{"compound": "silicon carbide (SiC)", "space_group": "No. 136", "system": "(1 0 0) slab", "method": "r²SCAN", "ionisation energy [eV]": 5.46, "expt.": "SiC (phase not stated): ionisation energy = 6.46 eV (p-type; sum of electron affinity and band gap)"}
{"compound": "scandium vanadate (ScVO4)", "space_group": "No. 63", "method": "r²SCAN", "mass per unit volume [g cm⁻³]": 3.40, "energy relative to competing phases [meV/atom]": 13, "cohesive energy Ec [eV atom⁻¹]": 6.47, "expt.": "ScVO4 (I41/amd): density = 3600 kg/m³"}
{"compound": "Cu6Ca7NaO12Cl4", "space_group": "No. 38", "method": "r2SCAN+rVV10", "largest local moment [μB]": 0.40, "spontaneous magnetization [T]": 0.00, "unsigned degree of spin polarisation at EF [%]": 4}
{"compound": "ThSiO4", "space_group": "I41/a", "method": "r²SCAN", "mass per unit volume [g cm⁻³]": 7.45, "energy relative to competing phases [meV/atom]": 44, "cohesive energy Ec [eV atom⁻¹]": 7.24, "expt.": "ThSiO4 (thorite, I41/amd): density = 6.668 g/cm³ (X-ray)"}
{"compound": "Ti6Ta3C6Sb2Cl4", "space_group": "C2/m", "method": "r²SCAN", "magnetic moment per atom [μ_B/atom]": 0.00}
{"compound": "CrLiF6(0 0 1) slab", "space_group": "No. 33", "method": "r2SCAN+U+rVV10", "remark": "perhaps lowered by a distortion", "γ_surf [J m⁻²]": 0.24}
{"compound": "Bi2O6S", "space_group": "No. 15", "method": "the study of doping limits (r2SCAN, against HSE06's band edges)", "p-type pinning level E_pin − E_VBM [eV]": 1.06}
{"compound": "hexagonal tungsten disulphide", "method": "r²SCAN", "G [GPa]": 32, "Young's modulus of elasticity [GPa]": 77, "expt.": "WS2 (P63/mmc): Young's modulus = 302.4 GPa (monolayer)"}
{"compound": "Ga6La4O15(1 2 1) slab", "space_group": "No. 46", "method": "r²SCAN", "remark": "may be polar", "γ_surf [J m⁻²]": 1.24}
{"compound": "Ta5B2C4", "space_group": "No. 187", "method": "r²SCAN", "G [GPa]": 218, "Young's modulus of elasticity [GPa]": 537}
{"compound": "SnPdU", "space_group": "No. 216", "method": "r²SCAN", "computed electronic band gap [eV]": 0.00, "expt.": "SnPdU (GaGeLi type, P63mc): band gap = 0 eV (a metal, no gap)"}
{"compound": "ScAgCs2F6", "space_group": "No. 225", "method": "r2SCAN+rVV10, without spin-orbit coupling, averaged at 300 K, over all directions", "average effective mass of holes [m_0]": 4.41}
{"compound": "Cu7V10Mg(0 0 1) slab", "space_group": "No. 12", "method": "RPBE", "remark": "on (001), C next to Cu, O to Cu and Mg", "activation barrier Ea for dissociating gaseous CO2 on the surface, calculated with the RPBE functional [eV]": 0.63, "RPBE energy barrier for CO2 dissociation from the molecularly adsorbed state [eV]": 0.88, "DFT-RPBE transition state energy for dissociative chemisorption of CO2 [eV]": 0.63, "DFT-RPBE energy of side-by-side CO2 dissociation products [eV]": 0.25}
{"compound": "Ta4NaSb2", "space_group": "No. 139", "method": "r2SCAN+rVV10", "mass per unit volume [g cm⁻³]": 11.29, "energy relative to competing phases [meV/atom]": 25, "cohesive energy Ec [eV atom⁻¹]": 5.97, "DOS at EF [per eV per atom]": 0.30}
{"compound": "Nb2Hg2O7", "space_group": "No. 227", "method": "HSE", "computed electronic band gap [eV]": 2.09, "expt.": "band gap = 1.8 eV"}
{"compound": "Cs2Li4O3", "space_group": "I4/mmm", "method": "G0W0 with spin-orbit coupling", "computed electronic band gap [eV]": 4.13}
{"compound": "BaB4O7", "space_group": "Pnma", "method": "r²SCAN", "average volume per atom [Å3/atom]": 8.9}
{"compound": "Pt2Tl2O7 pyrochlore", "method": "HSE", "computed electronic band gap [eV]": 1.92}
{"compound": "Sn3TiO8", "space_group": "No. 71", "method": "r2SCANh", "formation energy [eV atom⁻¹]": -2.21}
{"compound": "ordered Sn0.875Ge1.125O3", "space_group": "No. 146", "method": "r²SCAN", "Young's modulus of elasticity [GPa]": 64}
{"compound": "AlGaTi4C3", "space_group": "No. 10", "method": "r²SCAN", "mass per unit volume [g cm⁻³]": 4.83, "cohesive energy Ec [eV atom⁻¹]": 6.14, "DOS at EF [per eV per atom]": 0.202}
{"compound": "AlZrSi(1 1 1) slab", "space_group": "No. 63", "method": "r²SCAN", "γ_surf [J m⁻²]": 1.44}
{"compound": "NiNd2O4", "space_group": "No. 139", "method": "r2SCAN+U", "remark": "4f moments left out", "magnetic moment per atom [μ_B/atom]": 0.00}
{"compound": "Bi4Mo12W30Rb", "space_group": "No. 69", "method": "r²SCAN", "mass per unit volume [g cm⁻³]": 14.88, "energy relative to competing phases [meV/atom]": 96, "cohesive energy Ec [eV atom⁻¹]": 6.66, "DOS at EF [per eV per atom]": 0.44}
{"compound": "HgBe2Te3", "space_group": "Pmn21", "system": "interstitial H", "method": "the study of a defect (r2SCAN+rVV10, against HSE06's band edges)", "formation energy of the defect with the Fermi level at mid-gap, under growth conditions that favour it [eV]": 1.20}
{"compound": "ordered Mg0.75Cd0.25O", "space_group": "No. 65", "method": "r²SCAN", "G [GPa]": 98, "Young's modulus of elasticity [GPa]": 244}
{"compound": "Zn8Ni24N7", "space_group": "No. 221", "method": "r²SCAN", "remark": "the magnetic order is undecided", "largest local moment [μB]": 0.24, "spontaneous magnetization [T]": 0.12, "unsigned degree of spin polarisation at EF [%]": 57, "energy gain of the FM state over the most stable alternative spin configuration [meV per magnetic atom]": 2}
{"compound": "SnAlCuS4", "space_group": "No. 82", "method": "r²SCAN", "mass per unit volume [g cm⁻³]": 3.68, "energy relative to competing phases [meV/atom]": 35, "cohesive energy Ec [eV atom⁻¹]": 3.96, "expt.": "SnAlCuS4 (α, cubic): density = 4.171 g/cm³ (calculated from X-ray cell)"}
{"compound": "Si2Te", "space_group": "Cmcm", "method": "r2SCAN+D4", "computed electronic band gap [eV]": 0.00}
{"compound": "Zr7Sc8N6", "space_group": "No. 166", "method": "r²SCAN", "smallest unscreened plasma frequency for any polarisation direction [eV]": 0.75, "largest principal plasma frequency [eV]": 3.06, "ħω_p,a [eV]": 3.06, "plasma frequency along the b axis [eV]": 3.06, "c-axis plasma frequency [eV]": 0.75, "Fermi velocity (RMS average) [10⁵ m/s]": 3.33}
{"compound": "Ti15Zr8GeO47", "space_group": "No. 1", "method": "r²SCAN", "G [GPa]": 86, "Young's modulus of elasticity [GPa]": 224}
{"compound": "Al5Ag4Cu4Ni2(0 0 1) slab", "space_group": "No. 139", "system": "non-spin-polarized", "method": "r²SCAN", "vacuum work function [eV]": 4.07}